First-principles data

| Crystal | Case | Theory | Remark | Result |
|---|---|---|---|---|
| alpha-aluminum(III) oxide | (Cl_O–Y_Al) defect complex, charge 0, spin 1/2, about C1 symmetry, nucleus: Y with 8 O at 2.09 to 3.07 Å and 1 Cl at 2.44 Å, part of the defect and with the most spin | DD-PBE0 on HSE06 geometries | this charge is never the stable one | net spin within the atom's Voronoi cell 0.513 electrons |
| gallium monoarsenide (GaAs) | (Si_As–V_Ga) defect complex, charge -1, spin 1/2, about Cs symmetry, nucleus: Ga with 4 As at 2.45 to 2.47 Å, 2.46 Å from the atom with the most spin | HSE06 | this charge is never the stable one | net spin within the atom's Voronoi cell 0.012 electrons; integrated s spin density inside the atomic PAW sphere -0.003 electrons; atomic d spin population ρd (PAW sphere) 0.008 electrons |